First-principles data

rev-vdW-DF2 gives a free-standing 2D crystal of monoclinic HfS2TaTe2 in #10 (layer count 3) a DOS near E<sub>F</sub> (about ±0.2 eV) of 0.512 states/eV per atom.
WC predicts that a vanadium substitutional on Nb in D019 NbCo<sub>3</sub> (25% V doping) (remark: doubtful) has a DOS near E<sub>F</sub> (about ±0.4 eV) of 1.165 states/eV per atom.
HSEsol gives InGaAl2N4 in I-4 a calculated minimum direct energy gap of 3.267 eV.
DFT (PBE) predicts that a neutral missing Al atom (site 1 of 2) in D022 TaAl<sub>3</sub> (36-atom supercell, Ta-rich conditions) has an E<sub>form</sub> of 1.47 eV.